Simulation summary

amorphous oxide with a metal composition of In:Ga:Zn = 1:4:1, Ga atom (with a share of the trapped electrons; neighbours O at 1.86, 1.91 and 2.05 Å; nearest metal Zn at 2.39 Å; 3.89 Å from the defect) at an O vacancy holding one H (charge -1; as H on metal; the missing O was bonded to 1 In, 1 Ga and 2 Zn; nearest metals Zn at 1.9 Å, Zn at 2.0 Å, Ga at 2.2 Å, In at 2.2 Å and Ga at 3.4 Å); HSE06 ΔSCF on r²SCAN geometries (remark: not checked against measurements; a learned potential made the glass; metals trap two of the electrons, and in HSE06 such forms are almost never as stable as charge +1; includes a lasting rearrangement of the glass; without the cell's charged background, about 0.2 eV higher per unit of positive charge); Ga 2p BE shift vs. mean Ga BE of the defect-free film -0.54 eV
Ga-Zn-O in the amorphous phase (Ga:Zn at. ratio 5:1), Ga atom (with a share of the trapped electrons; neighbours O at 1.88, 1.90 and 1.97 Å; nearest metal Ga at 2.49 Å; 1.21 Å from the defect) at an O vacancy (charge 0; the missing O was bonded to 3 Ga; nearest metals Ga at 1.2 Å, Ga at 1.7 Å, Ga at 2.6 Å, Ga at 3.1 Å and Ga at 3.1 Å); HSE06 ΔSCF on r²SCAN geometries (remark: not checked against measurements; a learned potential made the glass; includes a lasting rearrangement of the glass); Ga 2p BE shift vs. mean Ga BE of the defect-free film -0.29 eV